Calculated properties

[GGA-PBEsol] NdSbTe (P4/nmm): calculated density = 7.56 g cm⁻³, total density of states (TDOS) at EF = 0.22 per eV per atom
[GGA-PBE] ZrIrSi (Pnma): calculated density = 10.63 g cm⁻³, energy above the convex hull of competing phases = -141 meV per atom, cohesive energy (E_coh) = 7.16 eV per atom, total density of states (TDOS) at EF = 0.63 per eV per atom
[r²SCAN] V3Al (Fm-3m): calculated density = 5.25 g cm⁻³, energy above the convex hull of competing phases = -102 meV per atom, cohesive energy (E_coh) = 4.68 eV per atom
[r2SCAN+U+rVV10] triclinic NiMn(OH)₆ (P1, no. 1): calculated density = 3.70 g cm⁻³, energy above the convex hull of competing phases = 5 meV per atom